Simulation summary

According to r2SCAN+rVV10 shifted to the HSE06 gap, C8H8Cu2Mo4N4O13 (P-1, triclinic) has a n (λ = 589 nm, E at 28° to a) of 2.15, a n (λ = 589 nm, E at 59° to c) of 2.32 and a n (λ = 589 nm, E at 38° to c) of 2.63.
According to r2SCAN+rVV10 shifted to the HSE06 gap, Cd5GeCl12 (C2/m, monoclinic) has a RI (λ = 589 nm, ⊥ ab plane) of 1.93, an index of refraction for b-polarized light (589 nm) of 1.98 and a refractive index n_a at 589 nm of 1.98.
According to r2SCAN shifted to the HSE06 gap, RbNdP4O12 (P21/c, monoclinic) has a n (λ = 589 nm, E at 61° to a) of 1.61, an index of refraction for b-polarized light (589 nm) of 1.62 and a n (λ = 589 nm, E at 26° to c) of 1.62.
According to r2SCAN+rVV10 shifted to the HSE06 gap, Er2CI2 (P-3m1) has a n_o(589 nm) of 2.70 and a real part of the refractive index for E ∥ c at 589 nm of 2.83.